formula, symmetry, case, theory, remark, result
Na2BaO, "P4/nmm, #129", -, r²SCAN, -, mean atomic volume 29 Å³/atom
In2Ga2Hf5O16, "C2/m, #12", -, HSE06, -, calculated smallest valence-to-conduction band separation at the same k-point 5.00 eV
Cd2HfNbO6, "R-3, #148", -, r²SCAN, -, calculated smallest valence-to-conduction band separation at the same k-point 2.48 eV; calculated E_gap with SO coupling 2.47 eV
Cs2ReN3, Cc, -, r²SCAN, -, mean atomic volume 24 Å³/atom
KYO2, "R-3m, #166", -, GGA-PBEsol, -, calculated band gap 4.0 eV
Mg3Ta3W2Au4, "P4/mmm, #123", spin-orbit: if heavy, "the Boltzmann equation for a metal (r2SCAN, scaled by Ziman's formula, with PBEsol's spin-orbit correction)", -, phonon contribution to the resistivity at 77 K from Ziman's formula with the r2SCAN functional and any spin-orbit coupling (SOC) correction 5.18 uOhm cm
TiWSi4, P4/mmm, spin-orbit: if heavy, "Ziman's formula (on r2SCAN's electron-phonon coupling, with PBEsol's spin-orbit correction)", -, (1/ρ)(dρ/dT) of the phonon-limited resistivity at 300 K in r2SCAN with any SOC correction 0.405 % per K
MgS2, Pnnm, -, HSE06, -, calculated smallest valence-to-conduction band separation at the same k-point 3.06 eV
SiB2S3, "Im-3, #204", -, r²SCAN, -, enthalpy of formation -0.6 eV atom⁻¹
ordered GeSe0.5S0.5, "R3m, #160", -, r2SCAN+rVV10, -, crystallographic density Dx 4.72 g cm⁻³; signed distance to the hull of all other phases (positive above) 21 meV/atom; atomization energy per atom 3.72 eV atom⁻¹
K3Na2LiAsP17, P1, temperature: 300, Boltzmann equation in r2SCAN, -, "r²SCAN-calculated mean κph at 300 K 0.32 W/(m·K); lowest principal lattice thermal conductivity at 300 K from the phonon Boltzmann equation with r2SCAN force constants 0.31 W/(m·K); ratio of maximum to minimum directional lattice thermal conductivity at 300 K from the Boltzmann transport equation with the r2SCAN functional 1.09; average frequency-normalised phonon linewidth at 300 K (Boltzmann transport, r2SCAN) 6.69 %; fraction of the phonon thermal conductivity carried by interband tunneling at 300 K (r2SCAN BTE) 49.71 %"
CaLaO2, "R-3m, #166", -, r²SCAN, -, reflectivity difference ΔR between polarisations at λ = 633 nm 16 points; imaginary part of the interband dielectric function averaged over 800–2500 nm 3.0; mean absorption cross section per unit volume of a small sphere in water at wavelengths from 700 to 1350 nm 13.6 μm² per μm³; mean absorption cross section per unit volume of a small sphere in water at wavelengths from 400 to 700 nm 33.2 μm² per μm³
RuIrSi, "Pnma, #62", -, HSE06, -, crystallographic density Dx 13.66 g cm⁻³; signed distance to the hull of all other phases (positive above) 8 meV/atom
AcB4, "P4/mbm, #127", -, r²SCAN, -, ρ(300 K) 21 uOhm cm
CeHf7O16, "C2, #5", -, r²SCAN, -, magnetic moment 0.0 μ_B/atom
HfPd4Al, "I4/mmm, #139", -, r²SCAN, -, mean atomic volume 15 Å³/atom
LiCu2TaS4, "P-42m, #111", temperature: 300, r²SCAN, -, "lattice thermal conductivity along the most conductive direction at 300 K (BTE, r2SCAN) 6.60 W/(m·K); isotopically pure average lattice thermal conductivity at 300 K (r2SCAN, BTE) 5.08 W/(m·K); four-phonon contribution to the total scattering rate of heat-carrying phonons at 300 K (BTE, r2SCAN) 11.8 %; cutoff MFP giving half of the total lattice thermal conductivity at 300 K by the BTE with the r2SCAN meta-GGA 76.6 nm; r2SCAN phonon thermal conductivity in the a direction at 300 K from Boltzmann transport theory 6.60 W/(m·K); b-axis lattice thermal conductivity at 300 K from the Boltzmann transport equation with r2SCAN 6.60 W/(m·K)"
CrFe3Si4, "P2_1, #4", -, r²SCAN, the magnetic order is undecided, magnetic moment 0.6 μ_B/atom
CoCuAl3, "P3m1, #156", spin-orbit: if heavy, "phonons alone in r2SCAN, at 300 K", -, "ρph(300 K) 12.32 uOhm cm; electron MFP at 300 K (r²SCAN, incl. SOC correction if any) 20.9 nm"
CrB4O6N, "F-43m, #216", -, r2SCANh, -, max. atomic moment 2.39 μB; saturation magnetization 0.00 T; E(lowest non-FM order) − E(FM) -9 meV per magnetic atom
Mg2TaN2, "P6_3/mmc, #194", spin-orbit: if heavy, "the Boltzmann equation for a metal (on r2SCAN's electron-phonon coupling, with PBEsol's spin-orbit correction)", -, "ρph(300 K) 17.04 uOhm cm; ρph(300 K) along the best-conducting direction (r2SCAN, SOC-corrected where applicable) 11.44 uOhm cm; resistivity anisotropy ρ_max/ρ_min (r2SCAN, with any spin-orbit correction) 71.54; electron MFP at 300 K (r²SCAN, incl. SOC correction if any) 12.7 nm; Drude relaxation time at 300 K (r2SCAN, with any spin-orbit correction) 15.6 fs; r2SCAN resistivity of a square wire of width 8 nm at 300 K, including any spin-orbit correction 20.3 uOhm cm"
BiScS3, "R3m, #160", -, vdW-DF-cx, -, magnetic moment 0.0 μ_B/atom
CsZnInTe3, "C2/c, #15", -, HSE06, -, calculated band gap 2.2 eV
In3SnO6, "R-3, #148", (21-34)-oriented surface, r²SCAN, -, specific surface energy 0.6 J/m²
spinel MgRh2O4, -, temperature: 300, r²SCAN, -, "c-axis phonon thermal conductivity κph at T = 300 K (Boltzmann transport equation, r²SCAN meta-GGA) 55.40 W/(m·K)"
As2Te2Se, "R-3m, #166", -, HSE06+D3, -, optical dielectric constant 27.08; lowest optical phonon frequency at Γ 53 cm⁻¹; maximum zone-center phonon frequency with LO-TO splitting 241 cm⁻¹
Cu2MgO4, "P2/m, #10", -, r2SCAN+U, -, magnetic moment 0.0 μ_B/atom
MgNb6O16, P1, temperature: 300, r²SCAN, -, "c-axis phonon thermal conductivity κph at T = 300 K (Boltzmann transport equation, r²SCAN meta-GGA) 3.30 W/(m·K)"
HgAs2, P43212, temperature: 300, r²SCAN, -, "lattice thermal conductivity along the most conductive direction at 300 K (BTE, r2SCAN) 1.42 W/(m·K); isotopically pure average lattice thermal conductivity at 300 K (r2SCAN, BTE) 1.34 W/(m·K); four-phonon contribution to the total scattering rate of heat-carrying phonons at 300 K (BTE, r2SCAN) 13.7 %; cutoff MFP giving half of the total lattice thermal conductivity at 300 K by the BTE with the r2SCAN meta-GGA 36.3 nm; r2SCAN phonon thermal conductivity in the a direction at 300 K from Boltzmann transport theory 1.29 W/(m·K); b-axis lattice thermal conductivity at 300 K from the Boltzmann transport equation with r2SCAN 1.29 W/(m·K)"
TlNbI6, "R3, #146", (02-21)-oriented surface, r2SCAN+rVV10, -, specific surface energy 0.2 J/m²
TiTa3O6, "R-3, #148", NM calculation, HSE06, -, calculated band gap 1.3 eV
Zn2SiS2, "Imm2, #44", -, DD-r2SCANH with spin-orbit coupling, -, DD-r2SCANH minimum direct gap minus fundamental gap 0.17 eV